DFT results

HSE03 gives the (101̄0) surface plane of FeGa₃Ge₂La₃ [P6̄2m, no. 189] (18.5 Å film) a work function of 2.89 eV.

r²SCAN+rVV10 gives a sheet of SnAt2 [P63mc] (3 layers) an ionization potential of 5.39 eV.

BEEF-vdW gives Cu₁₂NiPt₃ [Im3̄m, no. 229] a calculated band gap E_g of 0.00 eV.

mBEEF gives Sn substituting for As (site 1 of 4) in As₄Hf₃Ni₄ [P1, no. 1] (1 in 12) (remark: doubtful: it includes the strain energy of another functional's geometry) an energy of substitution of 1.20 eV.